Calculated properties

| formula | symmetry | system | functional | remark | result |
|---|---|---|---|---|---|
| Ag2FeCuSb2O8 | P-4 | - | hybrid DFT (HSE06) | doubtful: it relaxed to a cell whose proportions differ from the given one's by over 8% | calculated electronic band gap 0.61 eV |
| MoTaSe4 | C2/m | - | r2SCAN+rVV10 | - | mean distance between the molybdenum site and the 6 closest atoms 2.562 angstrom |
| Ge4Si7C | P3m1 | +1.5% biaxial strain in the (0001) plane | DFT (r2SCAN) | - | volume 19.8 Å³ per atom |
| Ba2CuFeO3S | P4/nmm | -1.2% biaxial strain in the (100) plane | DFT (PBEsol) | - | electronic density of states near the Fermi level (within about 0.4 eV) 0.375 states/eV per atom; DOS spin polarization near E$_{F}$ -65.53 %; maximum local spin moment 3.539 Bohr magnetons; strain energy per atom 2.236 meV per atom; mean in-plane normal stress in the tension-positive convention -1.801 GPa |
| Pb$_{2}$CrWO$_{6}$ | Fm$\bar{3}$m | uniaxially strained by +1.6% along [110] | rMS-RPBEl | - | magnetic moment 0.20 μ_B/atom |
| Mn$_{6}$B$_{2}$Si | Immm | under biaxial strain of -2.4% in the (100) plane, other dimensions fixed | DFT (PBEsol) | - | electronic density of states near the Fermi level (within about 0.4 eV) 1.033 states/eV per atom; strain energy per atom 25.54 meV per atom; mean in-plane normal stress in the tension-positive convention -19.27 GPa |
| Ta$_{2}$W$_{3}$Pb | Cmmm | - | BEEF-vdW | - | electronic density of states near the Fermi level (within about 0.2 eV) 0.636 states/eV per atom |
| RuNiCu | Imm2 | - | DFT-LDA | - | volume 11.5 Å³ per atom |